ZnIrNb2 (P4/mmm, No. 123)
functional: DFT-PBEsol
ρ(300 K): 27.6 micro-ohm cm

Al4NiRhRu2 (Pmm2, No. 25), -1% uniaxial strain along [100]
functional: DFT-r2SCAN
ρ(300 K): 5.1 micro-ohm cm